Computed values

Within r2SCAN ΔSCF on r2SCAN+rVV10 geometries, a surface Re atom (bonded to 9 Re; level with the surface's top heavy atom; one of 16 alike) of pristine rhenium (0001) substrate is found to have a Re 4f7/2 BE (vs. EF, one-point calibration to experiment) of 40.20 eV, a Re 4f7/2 binding energy shift relative to the substrate peak of -0.24 eV, a Re 4f7/2 XPS shift due to initial-state effects, measured from the substrate's own peak of -0.19 eV and a final-state term of ΔEB(Re 4f7/2) relative to the substrate peak of -0.05 eV.
A Re atom (bonded to 3 O and C) of gaseous methyltrioxorhenium (ReO3Me) (isolated molecule) was studied in r2SCAN ΔSCF on r2SCAN+rVV10 geometries (remark: its lab check passed, but lacked some of these elements; its calibration, in a metal, may not carry over; less sure for a transition metal in a compound), where its Re 4f7/2 binding energy (referenced to the vacuum level, calibrated to one measured line) equals 52.90 eV.